{"compound": "tetragonal intermetallic GdIn", "space_group": "P4/mmm", "method": "DFT-r2SCAN", "largest spin moment within a sphere [μB]": 7.42}